{"formula": "NaTbW2O8", "sg": "P1", "xc": "r2SCAN meta-GGA", "optical dielectric constant": 4.00, "frequency of the softest optical mode at the Brillouin-zone center [cm⁻¹]": 80, "highest phonon frequency at Γ with the non-analytical term correction [cm⁻¹]": 945, "average polar-mode frequency ⟨ω⟩ [cm⁻¹]": 173}
{"formula": "Cs2ReI6", "sg": "Fm-3m", "xc": "r2SCAN+rVV10", "enthalpy of formation [eV/atom]": -0.90}